DFT-PBEsol run on Cd5SSe4 (R3m) finished: formation energy = -0.6 eV per atom
DFT-PBEsol run on Zn4SiGe3N8 (P1) finished: formation energy = -0.4 eV per atom
BLYP run on TiSiC2 (Pmn2_1) (remark: doubtful: it includes the strain energy of another functional's geometry) finished: formation energy = -0.3 eV per atom
DFT (LDA) run on Sn2CdO2Cl2 (C2/m) finished: formation energy = -1.4 eV per atom
PET-OMat-S (machine-learned potential) run on CaAlLaGa (F-43m) finished: formation energy = -0.4 eV per atom
DFT-PBEsol run on ScAsTe (P4/nmm) finished: formation energy = -1.0 eV per atom
SCAN run on TaW2MoN4 (Pmm2) finished: formation energy = -0.5 eV per atom
rMS-RPBEl run on VPdNi2Ge2 (P4mm) (remark: doubtful: it includes the strain energy of another functional's geometry) finished: formation energy = -0.4 eV per atom
DFT-PBEsol run on HfRuIrSi2 (I-4m2) finished: formation energy = -0.8 eV per atom
MACE-MPA-0 (machine-learned potential) run on LiCaIrH6 (F-43m) finished: formation energy = -0.6 eV per atom
DFT (LDA) run on CsKH2Cl4 (I422) finished: formation energy = -1.5 eV per atom
DFT-PBEsol run on TaTi3C2Si2 (Pmm2) finished: formation energy = -0.3 eV per atom
optB88-vdW run on WTi5N3 (P3m1) (remark: doubtful: it includes the strain energy of another functional's geometry) finished: formation energy = -1.2 eV per atom
PET-OMAD-S+D3(BJ) (machine-learned potential) run on ScGa2N3 (Cmc2_1) finished: formation energy = -1.0 eV per atom
DFT (LDA) run on InAl2AsP2 (P3m1) finished: formation energy = -0.4 eV per atom
r2SCAN+rVV10 run on Pb2Sb2O7 (Imma) finished: formation energy = -1.6 eV per atom
optB88-vdW run on Ba2CdO3 (P-3m1) finished: formation energy = -2.4 eV per atom
DFT-r2SCAN run on AgY2AsTe2 (I-4m2) finished: formation energy = -1.0 eV per atom
DFT-r2SCAN run on FeCo2Ga4 (I4/mmm) (remark: doubtful) finished: formation energy = -0.1 eV per atom
AM05 run on RbBaSbCl6 (P312) finished: formation energy = -1.6 eV per atom
DFT-r2SCAN run on MgCd3Te2S2 (Fmm2) finished: formation energy = -0.8 eV per atom
DFT-r2SCAN run on RuNi2Si3 (P4/mmm) finished: formation energy = -0.4 eV per atom
r2SCAN+rVV10 run on InSnCrF6 (P3) (remark: doubtful) finished: formation energy = -2.6 eV per atom
SOGGA run on Li2BaSbP (I4mm) finished: formation energy = -0.8 eV per atom